Simulation summary

Formula & Symmetry & Theory & Remark & Result \\
\hline
Cu3Mg(OH)6Cl2 & R-3m & r2SCAN+rVV10 & the magnetic order is undecided & maximum local magnetic moment 0.69 μB; magnetisation μ$_{0M}$ 0.06 T; E(lowest non-FM order) − E(FM) -24 meV per magnetic atom \\
SnAuGd & P6$_{3}$mc, #186 & PBE & - & maximum local magnetic moment 6.96 μB; magnetisation μ$_{0M}$ 0.00 T; absolute DOS spin polarization at E$_{F}$ 0.0 %; E(lowest non-FM order) − E(FM) -1 meV per magnetic atom \\
BiCmBr6 & R-3 & r2SCAN+rVV10 & the magnetic order is undecided & maximum local magnetic moment 6.75 μB; magnetisation μ$_{0M}$ 0.28 T; E(lowest non-FM order) − E(FM) 0.0 meV per magnetic atom \\
Cs2CdPdBr6 & Fm-3m & r2SCAN+rVV10 & - & maximum local magnetic moment 0.92 μB; magnetisation μ$_{0M}$ 0.00 T; absolute DOS spin polarization at E$_{F}$ 0.0 %; E(lowest non-FM order) − E(FM) -97.8 meV per magnetic atom \\
NiAlS2 & Cmmm & r2SCAN & - & maximum local magnetic moment 0.89 μB; magnetisation μ$_{0M}$ 0.00 T; E(lowest non-FM order) − E(FM) -11 meV per magnetic atom \\
MnCoF$_{4}$ & P2/m, #10 & r2SCAN+U & the magnetic order is undecided & maximum local magnetic moment 4.24 μB; magnetisation μ$_{0M}$ 0.32 T; E(lowest non-FM order) − E(FM) -11.4 meV per magnetic atom \\
Fe2O2Cl & C2/m & r2SCAN+U & - & maximum local magnetic moment 3.75 μB; magnetisation μ$_{0M}$ 0.00 T; E(lowest non-FM order) − E(FM) -127 meV per magnetic atom \\
Fe$_{9}$LaSi$_{4}$ & I4/mcm, #140 & r2SCAN & the magnetic order is undecided & maximum local magnetic moment 2.57 μB; magnetisation μ$_{0M}$ 1.33 T; absolute DOS spin polarization at E$_{F}$ 5 % \\